rock-salt PbTe (Fm-3m) / PBEsol / mass per unit volume 8.313 g/cm^3 / average nearest-neighbour interatomic distance 3.222 angstrom / cell parameter a 6.443 angstrom / average Pb-site bond length (6 nearest neighbors) 3.222 angstrom; vs experiment: density 8.164 g/cm³ (altaite, 293 K), a = 6.44 Å (NaCl type (B1))
CsRbHg2SbP (P-3m1) / PBEsol / mass per unit volume 6.226 g/cm^3 / average nearest-neighbour interatomic distance 3.049 angstrom / cell parameter a 4.645 angstrom / length of lattice vector c 22.05 angstrom / average Hg-site bond length (3 nearest neighbors) 2.687 angstrom